We ran HSE06 on monoclinic Be2Si2PBi3 (space group C2) and found that its calculated minimum vertical band gap is 0.890 eV and its hole eff. mass (directional harmonic avg.) is 0.160 m₀.
When tetragonal Ga2NAs (space group P-4m2) is calculated with HSE06, the calculated minimum vertical band gap is 0.636 eV.
We ran r2SCAN50 on Cd5Hg3S8 (space group P3m1) (-3% biaxial strain in the (0001) plane, other dimensions held) and found that its calculated minimum vertical band gap is 3.771 eV.
When Ca4PbTe5 (space group I4/mmm) (at 1 GPa) is calculated with r2SCAN, the calculated minimum vertical band gap is 1.585 eV.
When tetragonal ordered AlAs0.5Sb0.5 (space group P-4m2) is calculated with PBE0, the calculated minimum vertical band gap is 1.966 eV.
When Mg2Zn4S5Se (space group P3m1) is calculated with GW (G0W0@r2SCAN), the calculated minimum vertical band gap is 3.221 eV.
We ran HSE06 on trigonal ordered ZnS0.5Te0.5 (space group P3m1) (ε_[0001] = +1.5%, uniaxial) and found that its calculated minimum vertical band gap is 1.162 eV.
We ran HSE06 on rhombohedral SnSb2Te4 (space group R-3m) (+2.4% biaxial strain in (0001), no Poisson relaxation) and found that its calculated minimum vertical band gap is 0.622 eV.